[DFT-PBEsol] Pu3Si2 (P4/mbm), Al substituting for Si, 1 in 12: unit-cell parameter a = 7.361 Å, unit cell dimension c = 3.994 Å, d_avg (doped site to nearest atom) = 2.448 Å, relative change in volume per atom = 0.387 %
[DFT-PBEsol] IrRhB2O6 (R-3), substitutional Pb impurity at the Ir site (PbIr), 1 out of 4: substitutional energy = -0.04 eV